Simulation summary

At the DD-PBE0 on HSE06 geometries level, a vacancy–F defect pair (v_Ge–F_i) in Ge (at the measured lattice, charge 0, spin 1/2, about Cs symmetry, nucleus: Ge with 4 Ge at 2.44 to 2.46 Å, 4.03 Å from the atom with the most spin, mean of 2 alike) (remark: sensitive to the k-mesh; the isotropic part lacks core polarization) shows an isotropic hyperfine coupling A_iso of the ⁷³Ge nucleus of -17.0 MHz and a b(⁷³Ge) (hyperfine tensor with A∥ = a + 2b) of -1.62 MHz.